| formula | space group | system | theory | remark | heat of solution without zero-point correction [eV] | heat of solution with the ZPE correction calculated in r2SCAN [eV] |
|---|---|---|---|---|---|---|
| CoSi (cobalt monosilicide) | #198 | P bound to the Si vacancy, P adjacent to 7 Co and 6 Si, including the cost of creating the Si vacancy, relative to gas-phase P2 and pure silicon | r2SCAN+rVV10 on rescaled r2SCAN geometries | not checked against measurements | -0.62 | -0.59 |